We ran PBE0-D3(BJ)//ωB97X-D3(BJ) on gas-phase dissociative electron capture by CF3OCHF2 producing the rearrangement ion [CF3OCHF]⁻ and a free F atom (parent molecule: difluoromethyl trifluoromethyl ether) (remark: not checked against measurements) and found that its thermochemical threshold energy at 0 K is 2.00 eV. We ran r2SCAN-D4//ωB97X-D3(BJ) on the gas-phase dissociative electron attachment e⁻ + Nb(NtBu)H2 → NbH2⁻ + NtBu (remark: not checked against measurements) and found that its thermochemical threshold energy at 0 K is 4.43 eV. We ran B2GP-PLYP-D3(BJ)//ωB97X-D3(BJ) on the gas-phase ion-pair formation e⁻ + SiCl3(dmp) → SiCl2(dmp)⁺ + Cl⁻ + e⁻ (dmp: 3-dimethylaminopropyl) (remark: not checked against measurements) and found that its thermochemical threshold energy at 0 K is 5.43 eV. We ran ωB97M-V//ωB97X-D3(BJ) on gas-phase CH2I⁺ production via e⁻ + C2H5I → CH2I⁺ + CH3 + 2e⁻ (parent molecule: iodoethane) and found that its thermochemical threshold energy at 0 K is 12.18 eV. We ran PBE0-D3(BJ)//ωB97X-D3(BJ) on the gas-phase dissociative electron attachment e⁻ + [GaBr3]2 → GaBr3⁻ + GaBr3 (remark: not checked against measurements) and found that its thermochemical threshold energy at 0 K is -1.10 eV. We ran PBE0-D3(BJ)//ωB97X-D3(BJ) on the gas-phase dissociative electron attachment e⁻ + Ru(EtCp)Me(CO)2 → RuMe(CO)2⁻ + EtCp (remark: not checked against measurements) and found that its thermochemical threshold energy at 0 K is 2.23 eV. When the loss of F⁻ from WF5(OH) on gas-phase electron attachment to leave neutral WF4(OH) is calculated with B2GP-PLYP-D3(BJ)//ωB97X-D3(BJ) (remark: not checked against measurements), the thermochemical threshold energy at 0 K is 1.47 eV. When the loss of Br⁻ from SiFBr on gas-phase electron attachment to leave neutral SiF is calculated with ωB97M-V//ωB97X-D3(BJ) (remark: not checked against measurements), the thermochemical threshold energy at 0 K is 0.70 eV.